{"compound": "[Cu(C₂H₃O₂)₃(H₂O)₂]⁻ in aqueous solution", "system": "square pyramidal, doublet, ligand bound by 3 carboxyl O; ligand, in any protonation state: acetate", "method": "ωB97M-V/SMD//B3LYP-D4 with no outer waters", "HOMO energy [eV]": -9.845, "ε_LUMO (orbital may be diffuse) [eV]": -0.226, "ΔG_solv (implicit solvent) [kJ/mol]": -237.0, "dipole moment in the center-of-mass frame [D]": 4.05}
{"compound": "aqueous [Au(SO4)(OH)]²⁻", "system": "linear, singlet, ligand bound by 1 sulfuryl O; ligand, in any protonation state: sulfate", "method": "ωB97M-V/SMD//B3LYP-D4 with no outer waters", "HOMO energy [eV]": -9.090, "ε_LUMO (orbital may be diffuse) [eV]": 0.999, "ΔG_solv (implicit solvent) [kJ/mol]": -845.8, "dipole moment in the center-of-mass frame [D]": 12.73}
{"compound": "[Ce(H₃SiO₄)₂(OH)(H₂O)₄](aq)", "system": "distorted capped trigonal prismatic, doublet, ligand bound by 2 O, protonated at O ×6; ligand, in any protonation state: silicate", "method": "ωB97M-V/SMD//B3LYP-D4 with no outer waters", "HOMO energy [eV]": -7.975, "ε_LUMO (orbital may be diffuse) [eV]": 0.334, "ΔG_solv (implicit solvent) [kJ/mol]": -399.0, "total dipole μ_tot [D]": 27.82}
{"compound": "aqueous [Ir(C3H4N2)(OH)(H2O)4]²⁺", "system": "octahedral, singlet, ligand bound by 1 ring N, protonated at ring N; ligand, in any protonation state: pyrazole", "method": "ωB97M-V/SMD//B3LYP-D4 with no outer waters", "HOMO energy [eV]": -9.364, "ε_LUMO (orbital may be diffuse) [eV]": 0.353, "ΔG_solv (implicit solvent) [kJ/mol]": -881.5, "dipole moment in the center-of-mass frame [D]": 6.92}
{"compound": "[Ba(C₂H₆O₇P₂)(H₂O)₇](aq)", "system": "tricapped trigonal prismatic, singlet, ligand bound by 2 phosphoryl O, protonated at alcohol O and phosphoryl O ×2; ligand, in any protonation state: 1-hydroxyethane-1,1-diphosphonate", "method": "ωB97M-V/SMD//B3LYP-D4 with no outer waters", "HOMO energy [eV]": -9.739, "ε_LUMO (orbital may be diffuse) [eV]": 0.319, "ΔG_solv (implicit solvent) [kJ/mol]": -361.3, "total dipole μ_tot [D]": 26.94}
{"compound": "[Cu(C₄H₅NO₄)(H₂O)₂](aq)", "system": "square pyramidal, doublet, ligand bound by 1 amine N and 2 carboxyl O; ligand, in any protonation state: L-aspartate", "method": "ωB97M-V/SMD//B3LYP-D4 with no outer waters", "HOMO energy [eV]": -9.634, "ε_LUMO (orbital may be diffuse) [eV]": -0.579, "ΔG_solv (implicit solvent) [kJ/mol]": -242.8, "total dipole μ_tot [D]": 21.99}
{"compound": "aqueous [Hf(C3H4O3)(OH)4]²⁻", "system": "distorted octahedral, singlet, ligand bound by 1 alcohol O and 1 carboxyl O; ligand, in any protonation state: L-lactate", "method": "ωB97M-V/SMD//B3LYP-D4 with no outer waters", "HOMO energy [eV]": -9.239, "ε_LUMO (orbital may be diffuse) [eV]": 0.909, "ΔG_solv (implicit solvent) [kJ/mol]": -842.1, "dipole moment in the center-of-mass frame [D]": 4.68}